Simulation summary

## Zn4(C2O4)(PO4)2·2H2O (P2_1/c)
r2SCAN+rVV10 results
elastic constant C11: 101 GPa
elastic constant C12: 40.0 GPa
elastic constant C13: 43.4 GPa
elastic constant C22: 131 GPa
elastic constant C23: 45.1 GPa
elastic constant C33: 96.7 GPa

## AgCuZrS3 (Pnma)
r2SCAN results
V_zz at the Ag nucleus: -7.75 ×10²¹ V/m²
quadrupole asymmetry parameter for silver: 0.89
V_zz at the Cu nucleus: 2.39 ×10²¹ V/m²
quadrupole asymmetry parameter for copper: 0.34
magnitude of the Cu quadrupole coupling constant: 12.7 MHz
Cu NQR frequency ν_NQR (highest line): 6.46 MHz

## Tl2PdICl3 (Amm2)
r2SCAN + SOC results
r2SCAN+SOC band gap: 0.74 eV

## La2MgMoO6 (P-1)
r2SCAN+U results
average La Bader charge: 2.13 e
average Mg Bader charge: 1.76 e
average Mo Bader charge: 2.30 e
average O Bader charge: -1.39 e

## In5As3S3 (Pmm2)
r2SCAN+rVV10 results
band gap pressure coefficient: 25.5 meV/GPa
computed dE_g/d ln V: -0.93 eV
computed rate of change of the minimum vertical gap with the natural logarithm of volume: -0.97 eV
bulk modulus (K): 36.3 GPa

## AgNbWO6 (P-31c)
r2SCAN shifted to the HSE06 gap results
refractive index at 589 nm (E ⊥ c): 2.52
index of refraction along c at a wavelength of 589 nm: 2.42

## RuRhAl2 (Fm-3m)
r2SCAN results
interband ε_2 at 3 eV: 13
interband ε_2 at 5 eV: 5.2

## MnTiF6·6H2O (R-3)
r2SCAN+U+rVV10 results
bulk modulus B: 8 GPa

## Sc2RuGe (P4/mmm)
r2SCAN results
real dielectric function ε_1(633 nm): 0.00
ε″(633 nm): 20

## LiCd2GaO4 (I-4)
HSE06 results
computed direct band gap: 2.54 eV
computed band gap with SOC: 2.54 eV

## ZrPtH (P4/nmm)
r2SCAN results
colour parameter L*: 73
CIE 1976 a* coordinate: 0.00
CIELAB b*: -3
CIELAB chroma: 3

## La3BiN (P63/mmc)
r2SCAN+rVV10 results
La–N nearest-neighbor distance: 2.52 Å
La–Bi nearest-neighbor distance: 3.57 Å